Relaxed structures from a DFT study of these cases:
- N on Si's site with added H near the interface of HfO2 on Si(001)
- N on Si's site near the interface of HfO2 on Si(001)

They can include metastable forms and reference structures, such as a clean host or a free molecule. Learned potentials proposed many of the starting structures, and made any amorphous part.

A periodic cell (H5Hf39NO90Si103, charge -1, net moment 1 μB), relaxed in r2SCAN:
238
Lattice="10.8885 0 0 0 10.8885 0 -0.3885 -0.5417 31.6355" pbc="T T T"
O 1.346 9.328 0.153
O 1.217 4.13 0.266
Si 7.648 8.357 0.378
Si 0.18 10.461 0.404
Si 5.367 10.686 0.426
Si 2.432 3.056 0.544
Si 7.462 3.156 0.734
Si 5.845 4.951 0.728
Si 0.005 5.168 0.658
Si 2.407 8.2 0.696
Si 1.259 1.294 1.683
Si 9.341 9.454 1.692
Si 6.555 1.308 1.835
Si 9.326 4.003 1.926
Si 3.998 4.08 1.942
Si 6.715 6.772 1.901
Si 3.944 9.479 1.887
Si 1.16 6.725 1.979
Si 8.033 -0.042 3.113
Si 2.572 -0.004 3.186
Si 10.748 2.582 3.151
Si 5.301 8.102 3.236
Si 10.644 8.129 3.209
Si 5.247 2.623 3.289
Si 2.607 5.423 3.284
Si 8.074 5.447 3.3
Si 9.379 1.28 4.549
Si 1.211 3.994 4.544
Si 1.179 9.499 4.532
Si 6.686 9.494 4.537
Si 3.905 1.286 4.643
Si 6.658 4.03 4.584
Si 3.934 6.784 4.64
Si 9.405 6.778 4.669
Si 5.312 -0.076 5.941
Si 10.724 -0.055 5.927
Si 8.045 2.664 5.927
Si 5.289 5.381 5.949
Si 10.781 5.378 5.946
Si 2.542 8.147 5.938
Si 8.005 8.142 5.947
Si 2.561 2.676 5.953
Si 1.205 1.311 7.282
Si 6.661 1.313 7.297
Si 3.921 4.037 7.333
Si 9.416 4.021 7.307
Si 1.228 6.751 7.329
Si 6.653 6.752 7.282
Si 3.938 9.459 7.314
Si 9.377 9.479 7.31
Si 2.577 -0.029 8.627
Si 8.028 5.406 8.618
Si 8.018 -0.048 8.655
Si -0.082 2.685 8.665
Si 5.295 2.671 8.666
Si 2.58 5.403 8.717
Si 5.269 8.041 8.657
Si 10.729 8.111 8.663
Si 3.906 1.32 10.029
Si 9.43 1.324 9.965
Si 6.664 4.074 9.993
Si 9.373 6.733 10.022
Si 6.631 9.422 9.962
Si 1.233 9.489 9.985
Si 1.256 4.031 10.12
Si 3.949 6.71 10.124
Si 5.245 -0.124 11.279
Si -0.112 -0.021 11.329
Si 8.103 2.741 11.251
Si 7.963 8.07 11.345
Si 10.728 5.405 11.419
Si 2.566 8.152 11.38
Si 2.663 2.679 11.524
Si 5.312 5.297 11.5
Si 6.721 1.282 12.379
Si 9.385 9.46 12.575
Si 1.226 6.788 12.74
Si 1.17 1.356 12.78
Si 9.325 4.072 12.79
Si 6.598 6.766 12.799
Si 3.879 9.528 12.783
Si 4.024 3.974 13.065
H 5.923 2.068 13.341
Si 8.017 0.015 13.751
Si 10.682 8.15 13.991
Si 2.612 5.471 14.144
Si 5.183 8.118 14.143
Si 2.604 0.128 14.164
Si -0.147 2.768 14.16
Si 7.851 5.328 14.183
N 4.774 3.217 14.543
Si 6.6 9.697 15.112
Si 9.174 1.378 15.247
Si 4.017 1.766 15.405
Si 6.179 3.964 15.442
Si 9.328 6.788 15.431
Si 1.118 9.543 15.419
Si 1.223 4.189 15.546
Si 3.858 6.811 15.687
Si 8.003 8.442 16.409
Si 10.265 -0.207 16.523
Si 5.445 0.221 16.596
Si 7.507 2.372 16.592
Si 0.244 5.966 16.728
Si 1.902 7.718 16.672
Si 2.833 3.099 16.926
Si 5.072 5.27 17.136
O 9.131 9.542 17.171
O 6.617 1.161 17.32
O 6.841 7.817 17.327
H 8.148 3.186 17.668
O 3.922 4.147 17.699
O 4.635 10.253 17.74
O 10.543 0.479 18.001
H 2.075 8.124 18.086
O 2.341 2.343 18.296
O -0.033 5.48 18.252
O 5.781 5.779 18.537
Hf 5.984 7.983 19.123
Hf 9.216 10.243 19.28
Hf 0.962 1.418 19.438
O 7.75 8.95 19.425
O 3.906 7.922 19.537
O 1.637 10.324 19.504
Hf 3.653 10.052 19.578
O 10.541 2.858 19.765
O 8.065 0.903 19.869
O 8.562 6.164 19.85
O 4.269 1.107 19.997
O 5.948 3.029 20.015
Hf 10.101 4.874 19.968
Hf 3.904 3.208 20.151
O 10.134 8.759 20.27
Hf 6.824 4.965 20.442
O 2.457 4.595 20.483
O 5.503 9.765 20.452
O 8.483 3.783 20.649
Hf 6.215 0.947 20.736
O 10.466 0.39 20.771
O 6.533 7.132 20.811
O 4.801 5.092 21.028
O 2.039 2.005 21.054
Hf 3.313 6.644 21.113
Hf 8.428 7.872 21.188
Hf 9.194 2.017 21.369
Hf 0.86 9.594 21.441
O 0.335 5.283 21.549
O 1.506 7.654 21.565
O 2.928 10.094 21.571
O 7.602 9.876 21.881
O 7.293 1.95 22.173
O 4.016 2.914 22.212
Hf 1.661 3.817 22.28
O 4.399 7.719 22.287
O 9.131 6.332 22.421
O 6.885 4.931 22.496
O 5.241 0.453 22.597
O -0.237 2.834 22.552
Hf 3.201 0.876 22.676
Hf 5.705 9.123 22.739
O 10.141 8.722 22.802
O 3.033 5.475 22.92
Hf 0.157 6.768 22.997
Hf 4.995 4.541 23.201
O 1.045 -0.264 23.254
O 7.421 7.969 23.273
O 9.206 0.781 23.39
O 2.037 2.246 23.661
Hf 8.613 9.764 23.715
Hf 7.829 6.006 24.016
Hf 0.208 1.485 24.073
Hf 6.792 1.502 24.092
O 0.871 5.049 24.061
O 1.631 7.743 24.33
O 3.315 -0.249 24.448
O 5.935 3.24 24.392
O 6.671 10.375 24.412
O 5.723 5.999 24.507
O 4.991 8.593 24.729
O 9.941 6.662 24.838
Hf 2.621 6.015 24.946
O 3.651 4.258 25.074
O 8.551 4.42 25.218
Hf 1.665 9.597 25.241
O 0.256 2.868 25.528
O 5.144 1.331 25.601
O 8.853 9.618 25.7
O 0.738 0.415 25.783
O 7.996 1.527 25.762
Hf 10.526 4.813 25.769
O 7.662 7.031 25.851
Hf 4.782 10.276 25.877
Hf 5.69 7.264 26.095
Hf 4.404 3.012 26.375
O 1.423 5.68 26.549
O 3.674 6.849 26.483
Hf 9.423 7.776 26.57
O 0.35 8.729 26.708
O 3.057 9.509 26.766
Hf 7.823 3.29 26.868
O 5.963 4.186 26.891
O 6.228 9.197 27.04
Hf 8.019 -0.138 27.319
O 2.533 2.698 27.33
Hf 0.501 1.835 27.351
O 9.803 3.393 27.36
O 9.909 6.001 27.516
O 4.514 0.316 27.944
O 9.833 0.506 27.855
O 7.12 1.695 28.031
Hf 2.37 6.677 28.127
O 6.13 6.728 28.111
O 8.913 8.908 28.212
O 1.451 0.228 28.54
O 7.845 4.322 28.748
O 3.705 5.282 28.668
Hf -0.056 9.73 28.687
O 4.756 2.946 28.762
Hf 3.135 9.938 28.804
Hf 5.875 4.884 28.89
Hf 10.129 4.633 29.029
O 1.645 8.469 28.983
O 0.561 2.977 29.087
O 6.944 -0.458 29.187
Hf 2.538 3.613 29.154
O 1.233 5.37 29.182
O 4.359 8.409 29.21
Hf 6.352 8.468 29.189
Hf 5.65 1.161 29.286
O 7.49 7.338 30.479
O 10.238 10.234 30.517
O 4.433 -0.065 30.634
O 2.805 2.421 30.738
O 5.376 4.847 30.802
H 7.27 2.281 30.882
O 9.803 5.109 30.919
H 2.669 6.983 31.171
O 6.085 8.987 31.555

A periodic cell (H5Hf39NO90Si103, charge -1, net moment 1 μB), relaxed in r2SCAN:
238
Lattice="10.8885 0 0 0 10.8885 0 -0.3885 -0.5417 31.6355" pbc="T T T"
O 1.367 9.329 0.152
O 1.231 4.135 0.27
Si 7.665 8.364 0.374
Si 0.191 10.452 0.398
Si 5.402 10.707 0.436
Si 2.437 3.049 0.54
Si 7.483 3.154 0.734
Si 5.861 4.946 0.72
Si 0.011 5.166 0.652
Si 2.429 8.2 0.686
Si 1.268 1.288 1.679
Si 9.361 9.447 1.697
Si 6.585 1.314 1.856
Si 9.341 3.998 1.928
Si 4.014 4.07 1.934
Si 6.729 6.77 1.89
Si 3.968 9.481 1.877
Si 1.177 6.724 1.969
Si 8.056 -0.047 3.124
Si 2.589 -0.01 3.18
Si 10.764 2.577 3.154
Si 5.318 8.1 3.232
Si 10.667 8.124 3.212
Si 5.266 2.627 3.297
Si 2.623 5.416 3.276
Si 8.087 5.444 3.294
Si 1.232 3.988 4.543
Si 1.201 9.495 4.533
Si 6.704 9.485 4.54
Si 3.921 1.28 4.638
Si 9.399 1.274 4.557
Si 6.678 4.034 4.59
Si 3.952 6.777 4.633
Si 9.419 6.768 4.662
Si 5.328 -0.083 5.945
Si 10.747 -0.063 5.94
Si 8.06 2.661 5.935
Si 10.794 5.367 5.949
Si 2.56 8.139 5.943
Si 2.58 2.669 5.96
Si 5.311 5.384 5.963
Si 8.023 8.131 5.954
Si 1.226 1.304 7.297
Si 6.678 1.304 7.303
Si 3.945 4.03 7.336
Si 9.432 4.015 7.318
Si 1.239 6.741 7.328
Si 6.673 6.756 7.306
Si 3.956 9.451 7.32
Si 9.394 9.466 7.316
Si 2.593 -0.047 8.648
Si 8.046 5.395 8.642
Si 8.033 -0.063 8.667
Si -0.07 2.673 8.692
Si 5.322 2.666 8.685
Si 2.6 5.395 8.715
Si 5.285 8.052 8.695
Si 10.746 8.1 8.681
Si 3.926 1.306 10.039
Si 9.435 1.297 9.986
Si 6.693 4.061 10.021
Si 9.392 6.724 10.046
Si 6.648 9.446 10.01
Si 1.251 9.472 10.01
Si 1.292 4.021 10.123
Si 3.966 6.685 10.132
Si 8.121 2.719 11.293
Si 5.268 -0.081 11.357
Si -0.099 -0.042 11.358
Si -0.11 5.396 11.433
Si 2.598 8.135 11.4
Si 7.977 8.07 11.378
Si 2.681 2.658 11.538
Si 5.322 5.266 11.525
Si 6.692 1.369 12.479
Si 9.392 9.459 12.614
Si 1.213 1.314 12.805
Si 9.423 4.015 12.779
Si 1.264 6.772 12.766
Si 6.582 6.766 12.793
Si 3.903 9.511 12.809
H 6.79 4.066 13.015
Si 4.088 3.888 13.084
Si 7.995 0.039 13.781
Si 7.681 5.062 13.981
Si 10.675 8.106 14.027
Si 2.66 5.404 14.148
Si 2.621 0.07 14.203
Si -0.092 2.727 14.187
Si 5.203 8.103 14.164
N 4.84 3.039 14.517
Si 6.654 9.64 15.14
Si 9.209 1.352 15.274
Si 4.047 1.662 15.446
Si 9.308 6.673 15.361
Si 1.136 9.49 15.434
Si 6.18 3.855 15.458
Si 1.254 4.162 15.565
Si 3.883 6.765 15.687
Si 8.084 8.357 16.398
Si 10.291 -0.254 16.537
Si 7.535 2.323 16.637
Si 5.512 0.111 16.661
Si 0.232 5.953 16.708
Si 1.927 7.668 16.679
Si 2.848 3.044 16.932
Si 5.076 5.201 17.129
O 9.163 9.5 17.189
O 6.92 7.74 17.327
O 6.673 1.083 17.36
H 8.154 3.144 17.719
O 3.918 4.098 17.727
O 4.806 10.075 17.841
O 10.545 0.463 18.009
H 2.091 8.074 18.094
O -0.045 5.471 18.238
O 2.333 2.301 18.301
O 5.773 5.754 18.518
Hf 5.957 8.01 19.047
Hf 9.195 10.244 19.277
Hf 0.946 1.402 19.445
O 7.696 8.992 19.415
O 3.887 7.909 19.548
O 1.628 10.304 19.524
Hf 3.64 10.03 19.628
O 10.538 2.856 19.771
O 8.554 6.174 19.849
O 8.058 0.913 19.872
O 4.268 1.091 19.966
O 5.93 3.023 20.011
Hf 10.09 4.877 19.951
Hf 3.887 3.196 20.136
O 10.092 8.76 20.279
Hf 6.798 4.972 20.408
O 2.434 4.579 20.477
O 5.462 9.754 20.541
O 8.465 3.79 20.622
Hf 6.208 0.939 20.737
O 6.495 7.142 20.747
O 10.45 0.389 20.778
O 4.778 5.084 21.012
O 2.033 1.989 21.059
Hf 3.303 6.635 21.107
Hf 8.377 7.863 21.162
Hf 9.177 2.029 21.356
O 0.313 5.284 21.543
Hf 0.833 9.59 21.45
O 1.487 7.654 21.563
O 2.915 10.091 21.6
O 7.578 9.902 21.884
O 7.28 1.965 22.16
O 4.001 2.911 22.208
Hf 1.639 3.815 22.271
O 4.387 7.695 22.295
O 9.109 6.35 22.416
O 6.864 4.96 22.469
O 5.227 0.484 22.613
O -0.256 2.833 22.552
Hf 3.186 0.891 22.687
Hf 5.672 9.13 22.72
O 10.132 8.732 22.818
O 3.014 5.459 22.916
Hf 0.134 6.771 22.988
Hf 4.986 4.537 23.186
O 7.384 7.971 23.244
O 1.025 -0.265 23.263
O 9.177 0.783 23.396
O 2.014 2.251 23.664
Hf 8.588 9.762 23.703
Hf 7.802 6.013 24
Hf 0.183 1.482 24.07
Hf 6.774 1.504 24.071
O 0.847 5.049 24.052
O 1.615 7.738 24.331
O 5.96 3.256 24.369
O 6.638 10.374 24.422
O 3.292 -0.242 24.455
O 5.695 5.999 24.501
O 4.952 8.592 24.73
O 9.918 6.663 24.832
Hf 2.602 6.002 24.932
O 3.637 4.244 25.074
O 8.526 4.425 25.202
Hf 1.647 9.596 25.229
O 0.228 2.864 25.526
O 5.114 1.353 25.581
O 8.835 9.62 25.693
O 0.718 0.412 25.785
O 7.973 1.525 25.758
Hf 10.497 4.81 25.755
O 7.631 7.041 25.837
Hf 4.78 10.286 25.859
Hf 5.656 7.265 26.085
Hf 4.364 3.005 26.392
O 1.395 5.66 26.534
O 3.644 6.833 26.483
Hf 9.394 7.777 26.557
O 0.329 8.723 26.71
Hf 7.785 3.295 26.842
O 3.05 9.496 26.757
O 5.926 4.192 26.883
O 6.214 9.206 27.034
Hf 7.996 -0.125 27.301
Hf 0.468 1.832 27.347
O 2.493 2.7 27.336
O 9.764 3.387 27.35
O 9.882 5.999 27.506
O 4.489 0.331 27.928
O 9.811 0.498 27.856
O 7.097 1.711 28.02
Hf 2.312 6.656 28.105
O 6.097 6.739 28.108
O 8.883 8.901 28.207
O 1.428 0.22 28.537
O 7.816 4.335 28.735
O 3.662 5.289 28.683
Hf -0.077 9.722 28.672
O 4.722 2.955 28.752
Hf 3.118 9.925 28.765
Hf 5.842 4.892 28.874
Hf 10.076 4.626 29.016
O 1.639 8.455 28.97
O 0.518 2.971 29.089
O 6.934 -0.438 29.173
Hf 2.494 3.613 29.157
O 1.186 5.361 29.175
Hf 6.375 8.483 29.174
Hf 5.624 1.169 29.272
O 4.394 8.476 29.258
O 7.503 7.347 30.477
O 10.232 10.211 30.516
O 4.477 -0.005 30.672
O 2.791 2.412 30.729
O 5.377 4.839 30.797
H 7.296 2.269 30.888
O 9.789 5.093 30.922
H 2.686 6.979 31.162
O 6.124 9.012 31.575

A periodic cell (H5Hf39NO90Si103), relaxed in r2SCAN:
238
Lattice="10.8885 0 0 0 10.8885 0 -0.3885 -0.5417 31.6355" pbc="T T T"
O 1.375 9.385 0.157
O 1.22 4.179 0.286
Si 7.666 8.414 0.392
Si 0.185 10.495 0.395
Si 5.405 10.753 0.454
Si 2.425 3.093 0.553
Si -0.002 5.213 0.65
Si 7.481 3.204 0.743
Si 5.859 4.994 0.718
Si 2.429 8.25 0.692
Si 1.252 1.336 1.682
Si 9.359 9.501 1.706
Si 6.574 1.374 1.872
Si 4.007 4.13 1.93
Si 9.33 4.054 1.939
Si 6.72 6.819 1.896
Si 3.961 9.534 1.887
Si 1.165 6.778 1.965
Si 8.052 0.012 3.126
Si 2.577 0.046 3.183
Si 10.754 2.631 3.155
Si 5.312 8.154 3.234
Si 10.663 8.181 3.214
Si 5.254 2.7 3.305
Si 2.617 5.473 3.27
Si 8.077 5.504 3.303
Si 1.223 4.046 4.534
Si 6.696 9.547 4.534
Si 1.187 9.555 4.537
Si 9.387 1.335 4.56
Si 3.902 1.352 4.634
Si 6.664 4.106 4.603
Si 3.94 6.836 4.629
Si 9.41 6.835 4.663
Si 5.321 -0.005 5.924
Si 10.729 -0.003 5.944
Si 8.047 2.726 5.932
Si 10.791 5.43 5.933
Si 2.552 8.198 5.935
Si 2.555 2.729 5.964
Si 5.3 5.464 5.977
Si 8.017 8.205 5.954
Si 1.193 1.367 7.308
Si 6.671 1.365 7.299
Si 3.931 4.091 7.324
Si 9.422 4.088 7.297
Si 1.228 6.803 7.318
Si 6.664 6.854 7.318
Si 3.938 9.543 7.283
Si 9.376 9.535 7.332
Si 2.566 -0.001 8.635
Si 8.056 5.476 8.62
Si 8.018 0.013 8.692
Si 5.302 2.719 8.665
Si 10.775 2.744 8.693
Si 2.587 5.454 8.699
Si 5.293 8.218 8.676
Si 10.737 8.16 8.676
Si 3.906 1.346 10.009
Si 9.409 1.371 10.025
Si 6.694 4.125 9.96
Si 9.386 6.796 10.048
Si 3.942 6.852 10.025
Si 1.225 9.527 10.015
Si 1.26 4.08 10.101
Si 6.629 9.579 10.087
Si 8.056 2.778 11.327
Si 5.329 5.48 11.323
Si -0.104 0.021 11.377
Si -0.134 5.437 11.428
Si 7.969 8.138 11.384
Si 2.579 8.187 11.397
Si 5.215 0.058 11.462
Si 2.633 2.674 11.472
Si 9.337 9.56 12.627
Si 6.517 1.627 12.681
Si 4.142 4.016 12.739
Si 1.234 1.33 12.842
Si 9.378 4.091 12.802
Si 1.295 6.76 12.753
Si 6.651 6.755 12.809
Si 3.876 9.528 12.835
H 6.4 3.894 12.978
N 5.768 3.257 13.487
Si 7.907 0.14 13.853
Si 10.689 8.146 13.977
Si 2.737 5.335 14.137
Si 5.222 8.087 14.137
Si -0.125 2.739 14.171
Si 7.965 5.343 14.242
Si 2.588 0.019 14.281
Si 6.661 9.6 15.16
Si 9.244 1.339 15.329
Si 6.311 3.775 15.306
Si 9.461 6.737 15.423
Si 1.124 9.431 15.437
Si 1.338 4.049 15.531
Si 4.058 1.358 15.573
Si 3.926 6.732 15.654
Si 8.113 8.339 16.413
Si 7.516 2.243 16.645
Si 10.319 10.59 16.566
Si 0.351 5.841 16.71
Si 1.972 7.618 16.659
Si 5.498 -0.047 16.765
Si 2.913 2.877 16.909
Si 5.078 5.112 17.034
O 9.172 9.471 17.193
O 6.963 7.648 17.289
O 6.647 1.021 17.36
O 3.967 3.998 17.621
H 8.011 3.139 17.73
O 10.568 0.41 18.031
O 4.994 9.828 17.98
H 2.155 8.025 18.069
O 0.001 5.387 18.22
O 2.346 2.307 18.342
O 5.817 5.628 18.402
Hf 5.956 7.985 18.986
Hf 9.2 10.211 19.308
O 7.686 8.964 19.386
Hf 0.973 1.361 19.47
O 1.645 10.254 19.547
O 3.897 7.839 19.553
Hf 3.653 9.96 19.705
O 10.553 2.807 19.776
O 8.58 6.124 19.825
O 8.067 0.885 19.87
O 4.293 1.02 19.927
O 5.937 2.963 20.016
Hf 10.109 4.829 19.955
Hf 3.894 3.137 20.157
O 10.078 8.718 20.306
Hf 6.805 4.916 20.377
O 2.44 4.525 20.481
O 8.482 3.751 20.622
O 5.463 9.694 20.621
O 6.493 7.073 20.673
O 10.459 0.348 20.79
Hf 6.222 0.882 20.753
O 4.787 5.031 20.98
O 2.056 1.931 21.079
Hf 3.321 6.585 21.116
Hf 8.346 7.806 21.141
Hf 9.188 1.991 21.368
O 0.319 5.251 21.544
Hf 0.835 9.551 21.477
O 1.501 7.619 21.564
O 2.933 10.038 21.64
O 7.603 9.884 21.871
O 7.291 1.927 22.162
O 4.015 2.869 22.215
Hf 1.648 3.785 22.283
O 4.418 7.634 22.303
O 6.872 4.944 22.445
O 9.119 6.337 22.406
O 5.228 0.463 22.63
O -0.245 2.802 22.555
Hf 3.183 0.857 22.728
Hf 5.67 9.102 22.737
O 3.03 5.412 22.918
O 10.176 8.72 22.858
Hf 0.143 6.745 22.99
Hf 5.009 4.504 23.184
O 7.381 7.94 23.21
O 1.054 -0.271 23.266
O 9.192 0.752 23.397
O 2.022 2.234 23.684
Hf 8.601 9.732 23.694
Hf 7.809 5.987 23.992
Hf 0.189 1.458 24.085
Hf 6.78 1.475 24.073
O 0.856 5.022 24.05
O 1.632 7.709 24.335
O 5.998 3.24 24.36
O 6.649 10.339 24.425
O 3.293 -0.265 24.483
O 5.705 5.971 24.496
O 4.945 8.57 24.741
O 9.923 6.639 24.828
Hf 2.614 5.968 24.932
O 3.652 4.21 25.081
O 8.53 4.406 25.194
Hf 1.649 9.563 25.245
O 0.231 2.842 25.535
O 5.12 1.337 25.575
O 8.851 9.604 25.689
O 0.722 0.386 25.795
O 7.984 1.504 25.755
Hf 10.499 4.788 25.755
O 7.635 7.032 25.817
Hf 4.789 10.267 25.87
Hf 5.659 7.239 26.081
Hf 4.357 2.975 26.411
O 1.397 5.633 26.528
O 3.647 6.806 26.484
Hf 9.396 7.761 26.552
O 0.34 8.691 26.721
Hf 7.779 3.282 26.832
O 3.056 9.464 26.77
O 5.917 4.177 26.881
O 6.224 9.191 27.033
Hf 8.001 -0.135 27.29
O 2.488 2.683 27.348
O 9.757 3.37 27.349
Hf 0.466 1.815 27.356
O 9.88 5.98 27.498
O 4.484 0.326 27.923
O 9.813 0.478 27.859
O 7.094 1.703 28.008
Hf 2.296 6.642 28.094
O 6.1 6.732 28.108
O 8.885 8.881 28.205
O 1.426 0.205 28.547
O 7.81 4.328 28.73
O 3.65 5.285 28.688
Hf -0.08 9.705 28.681
O 4.718 2.95 28.763
Hf 3.116 9.91 28.765
Hf 5.835 4.885 28.868
Hf 10.061 4.614 29.013
O 1.643 8.441 28.981
O 0.507 2.961 29.095
O 6.941 -0.44 29.168
Hf 2.481 3.613 29.16
O 1.173 5.354 29.173
Hf 6.391 8.482 29.165
Hf 5.626 1.161 29.264
O 4.419 8.5 29.29
O 7.509 7.386 30.502
O 10.215 10.228 30.514
O 4.488 0.034 30.69
O 2.778 2.438 30.748
O 5.383 4.876 30.796
H 7.31 2.31 30.906
O 9.775 5.116 30.915
H 2.693 7.023 31.176
O 6.133 9.063 31.618

A periodic cell (H5Hf39NO90Si103), relaxed in r2SCAN:
238
Lattice="10.8885 0 0 0 10.8885 0 -0.3885 -0.5417 31.6355" pbc="T T T"
O 1.288 9.307 0.16
O 1.162 4.113 0.28
Si 7.614 8.363 0.387
Si 0.14 10.461 0.392
Si 5.335 10.692 0.416
Si 2.391 3.055 0.535
Si 10.849 5.168 0.647
Si 7.413 3.155 0.744
Si 5.804 4.954 0.721
Si 2.361 8.19 0.692
Si 1.213 1.292 1.673
Si 9.298 9.463 1.691
Si 6.494 1.314 1.848
Si 9.274 4.01 1.92
Si 3.947 4.086 1.932
Si 6.664 6.776 1.898
Si 3.896 9.483 1.872
Si 1.11 6.721 1.979
Si 7.973 -0.044 3.112
Si 10.693 2.58 3.139
Si 2.515 -0.01 3.177
Si 5.244 8.102 3.227
Si 10.59 8.129 3.204
Si 5.175 2.631 3.296
Si 2.552 5.413 3.28
Si 8.015 5.447 3.299
Si 9.312 1.285 4.538
Si 1.15 3.988 4.537
Si 1.118 9.5 4.525
Si 6.623 9.492 4.533
Si 3.824 1.286 4.645
Si 6.589 4.039 4.581
Si 3.874 6.78 4.626
Si 9.341 6.783 4.664
Si 5.241 -0.079 5.935
Si 10.647 -0.061 5.924
Si 7.964 2.664 5.915
Si 10.717 5.372 5.938
Si 2.475 8.137 5.924
Si 2.466 2.664 5.972
Si 5.226 5.39 5.961
Si 7.938 8.146 5.957
Si 1.083 1.307 7.312
Si 6.59 1.305 7.292
Si 3.85 4.028 7.319
Si 9.323 4.031 7.284
Si 1.159 6.749 7.318
Si 6.585 6.771 7.305
Si 3.86 9.451 7.295
Si 9.302 9.486 7.326
Si 2.475 -0.068 8.609
Si 7.974 5.415 8.627
Si 7.93 -0.046 8.686
Si 5.226 2.662 8.662
Si 10.629 2.676 8.696
Si 2.508 5.388 8.701
Si 5.2 8.079 8.686
Si 10.658 8.104 8.669
Si 3.813 1.279 9.972
Si 6.612 4.069 9.976
Si 9.309 6.745 10.049
Si 1.147 9.472 10.006
Si 6.558 9.459 10.032
Si 9.244 1.339 10.074
Si 1.121 4.034 10.056
Si 3.884 6.701 10.097
Si 5.129 -0.085 11.35
Si 10.671 -0.027 11.342
Si 2.48 2.619 11.373
Si 7.874 2.751 11.434
Si 10.661 5.389 11.44
Si 2.499 8.105 11.377
Si 7.892 8.07 11.393
Si 5.279 5.305 11.453
Si 9.261 9.523 12.619
Si 6.292 1.46 12.652
Si 1.115 1.307 12.774
Si 3.967 3.791 12.757
Si 9.289 4.065 12.847
Si 1.223 6.717 12.759
Si 6.592 6.697 12.849
Si 3.821 9.445 12.782
N 4.982 2.43 13.695
Si 7.842 0.135 13.819
Si 10.69 8.196 13.978
Si 2.54 0.02 14.141
Si 2.714 5.313 14.12
Si -0.159 2.731 14.176
Si 5.183 8.078 14.153
H 5.6 3.063 14.325
Si 7.976 5.399 14.297
Si 4.081 1.531 15.216
Si 6.635 9.608 15.165
Si 9.173 1.36 15.295
Si 9.454 6.826 15.432
Si 1.145 9.483 15.435
Si 1.284 4.111 15.533
Si 3.932 6.693 15.66
Si 6.653 4.14 15.774
Si 10.303 -0.246 16.523
Si 8.075 8.384 16.455
Si 5.51 0.162 16.606
Si 1.993 7.645 16.632
Si 0.33 5.916 16.707
Si 7.691 2.368 16.839
Si 2.986 3.028 16.799
Si 5.188 5.239 17.191
O 9.167 9.525 17.187
O 6.607 1.178 17.319
O 6.903 7.759 17.357
O 4.041 4.042 17.65
O 4.686 10.223 17.753
O 10.591 0.464 17.983
H 2.186 8.038 18.046
O 2.407 2.157 18.06
H 8.462 2.715 18.055
O 0.025 5.465 18.229
O 5.726 5.81 18.644
Hf 6.03 7.972 19.157
Hf 9.283 10.238 19.286
Hf 1.054 1.424 19.377
O 7.807 8.948 19.434
O 1.699 10.319 19.487
O 3.947 7.938 19.556
Hf 3.711 10.061 19.588
O 10.633 2.863 19.739
O 8.612 6.162 19.849
O 8.131 0.889 19.876
O 4.365 1.114 19.989
O 6.049 3.042 20.026
Hf 10.159 4.872 19.954
Hf 4.025 3.215 20.204
O 10.199 8.753 20.267
O 2.552 4.599 20.457
Hf 6.899 4.965 20.485
O 5.557 9.752 20.473
O 10.548 0.399 20.744
O 8.566 3.78 20.662
Hf 6.292 0.912 20.754
O 6.595 7.143 20.851
O 2.134 2.032 20.994
O 4.878 5.08 21.094
Hf 3.366 6.64 21.119
Hf 8.493 7.879 21.196
Hf 9.266 2.009 21.363
Hf 0.917 9.601 21.434
O 0.405 5.289 21.523
O 1.567 7.658 21.568
O 2.979 10.107 21.569
O 7.655 9.887 21.887
O 7.361 1.939 22.178
O 4.107 2.89 22.236
Hf 1.713 3.817 22.25
O 4.444 7.715 22.3
O 9.19 6.328 22.415
O -0.169 2.834 22.534
O 6.962 4.912 22.526
O 5.3 0.438 22.611
Hf 3.262 0.868 22.687
Hf 5.764 9.105 22.745
O 10.191 8.724 22.796
O 3.075 5.459 22.92
Hf 0.211 6.769 22.99
O 1.099 -0.264 23.249
Hf 5.056 4.539 23.229
O 7.488 7.976 23.284
O 9.281 0.779 23.378
O 2.091 2.252 23.633
Hf 8.669 9.771 23.72
Hf 7.89 6.015 24.022
Hf 0.267 1.487 24.065
Hf 6.831 1.501 24.089
O 0.908 5.047 24.051
O 1.673 7.737 24.332
O 3.355 -0.257 24.447
O 6.016 3.25 24.426
O 6.727 10.372 24.428
O 5.774 6.006 24.506
O 5.038 8.593 24.73
O 9.983 6.664 24.834
Hf 2.658 6.005 24.942
O 3.702 4.251 25.076
O 8.595 4.422 25.216
Hf 1.703 9.591 25.239
O 0.305 2.867 25.524
O 5.165 1.332 25.579
O 8.905 9.615 25.704
O 0.779 0.413 25.778
O 8.041 1.52 25.756
Hf 10.567 4.808 25.761
O 7.702 7.029 25.863
Hf 4.825 10.275 25.871
Hf 5.727 7.26 26.096
Hf 4.433 3.002 26.384
O 1.46 5.669 26.545
O 3.707 6.848 26.477
Hf 9.463 7.771 26.571
O 0.393 8.725 26.717
Hf 7.846 3.289 26.846
O 3.095 9.503 26.761
O 5.983 4.186 26.903
O 6.265 9.194 27.044
Hf 8.054 -0.142 27.31
Hf 0.528 1.831 27.345
O 2.562 2.694 27.329
O 9.826 3.384 27.349
O 9.948 5.993 27.511
O 9.865 0.5 27.85
O 4.545 0.318 27.928
O 7.139 1.691 28.013
Hf 2.394 6.676 28.119
O 6.159 6.724 28.112
O 8.947 8.902 28.212
O 1.477 0.227 28.543
O 7.872 4.315 28.741
O 3.73 5.284 28.659
Hf -0.028 9.726 28.685
O 4.778 2.943 28.776
Hf 3.16 9.939 28.79
Hf 5.904 4.882 28.888
Hf 10.149 4.625 29.015
O 1.676 8.47 28.993
O 0.585 2.978 29.079
Hf 2.562 3.617 29.147
O 6.972 -0.459 29.192
O 1.259 5.369 29.184
O 4.388 8.414 29.212
Hf 6.373 8.47 29.174
Hf 5.68 1.157 29.272
O 7.476 7.339 30.497
O 10.224 10.246 30.507
O 4.428 -0.054 30.623
O 2.787 2.434 30.748
O 5.363 4.849 30.8
H 7.235 2.269 30.899
O 9.786 5.115 30.903
H 2.629 6.965 31.177
O 6.066 9.001 31.579
